Calculated properties

When MnP-type tungsten monophosphide is calculated with SevenNet-0 (machine-learned potential), the formation energy is -0.48 eV/atom.
We ran GGA-PBE on Cu substituting for Ni (8-fold site) in IrCo2Ni3Al6 (space group Fmmm) (1 in 6) and found that its lattice constant a is 5.776 Å, its lattice constant b is 5.778 Å, its lattice constant c is 17.82 Å, its mean distance from the doped site to its 8 nearest neighbours is 2.533 Å and its change in volume per atom is 0.644 %.
We ran WC on a free-standing 2D crystal of GeCrTe3 (space group R-3, No. 148) (2 layers thick) and found that its electron affinity is 4.52 eV.
When the (10-10) surface of PtTe2 (space group P-3m1) (7.0 Å film) is calculated with LDA, the density of states within about 0.2 eV of the Fermi level is 0.190 states/eV per atom.